r2SCAN+rVV10 predicts that AgBrFH (Cmc21, no. 36) has a volume of 17.2 Å³ per atom.

r²SCAN gives C4Hf3Hg4Zr2 (R-3m, no. 166) a volume of 16.7 Å³ per atom.

r²SCAN gives BaO3 (Aea2, no. 41) a rigidity modulus of 18 GPa and a tensile modulus of 49 GPa.

r²SCAN predicts that TiNb13ReB30 (P-6m2) has a ρ_calc of 7.13 g/cm³, an energy relative to the most stable decomposition products of 48 meV atom⁻¹, an atomisation energy per atom of 6.97 eV/atom and an electronic DOS g(EF) of 0.34 per eV per atom.

r²SCAN gives Au2N3Ta4 (P63/mmc, no. 194) a ρ_calc of 16.42 g/cm³, an energy relative to the most stable decomposition products of 60 meV atom⁻¹, an atomisation energy per atom of 6.78 eV/atom and an electronic DOS g(EF) of 0.13 per eV per atom.

r²SCAN gives the Al8CoFe2(40-1) surface (C2/m, no. 12) an E_surf of 1.44 J/m2.

r2SCAN+U+rVV10 gives ClCu6O8Ta (Fm-3m, no. 225) a net spin moment of 0.00 μB per atom.

r2SCAN+rVV10 gives stannite Cu2CdSnS4 (I-42m) a ρ_calc of 4.83 g/cm³, an energy relative to the most stable decomposition products of 7 meV atom⁻¹ and an atomisation energy per atom of 3.70 eV/atom. Measurements on it find a density of 4.766 g/cm³ (tetragonal, X-ray density).